Calculated properties

formula & symmetry & system & theory & remark & result \\
\hline
GaAl7N8 & Cm, no. 8 & Ce dopant on an Al site, ordered compound, not a random alloy, Wyckoff site 4b, 4 × N at d_avg = 1.89 Å & HSE & not checked against measurements & full width at half maximum of the emission band at 300 K for electron capture at charge +1 0.62 eV \\
Ge4SeS3 & P-1 & Ru on Ge's site, an ordered alloy, on the 2i site with 3 S neighbours at a mean 2.44 Å & HSE & a charge may not be stable & photoluminescence linewidth at 300 K for recombination of a valence-band hole with the defect in charge state -1 0.37 eV \\
wurtzite beryllium oxide & - & Bi dopant on a Be site & DD-RSH-CAM & - & photoluminescence linewidth at 300 K for recombination of a valence-band hole with the defect in charge state 0 0.89 eV \\
α-aluminum fluoride & R-3c, no. 167 & interstitial K atom & DD-RSH-CAM & a lower state may be missing; this method missed its lab check on levels & photoluminescence linewidth at 300 K for recombination of a valence-band hole with the defect in charge state 0 1.19 eV \\
InAlP2 & P-4m2, no. 115 & Sb dopant on an In site & HSE & - & full width at half maximum of the emission band at 300 K for electron capture at charge +2 0.32 eV \\
hafnium silicate & I41/amd, no. 141 & Ag dopant on a Hf site & HSE & - & photoluminescence linewidth at 300 K for recombination of a valence-band hole with the defect in charge state -3 0.68 eV \\
corundum-type gallium oxide & - & Ba dopant on a Ga site & DD-RSH-CAM & this method missed its lab check on levels & full width at half maximum of the emission band at 300 K for electron capture at charge 0 0.78 eV \\
Zn4SeS3 & P-43m & interstitial Ni, an ordered alloy & HSE & a lower state may be missing; this method missed its lab check on levels & photoluminescence linewidth at 300 K for recombination of a valence-band hole with the defect in charge state 0 0.39 eV \\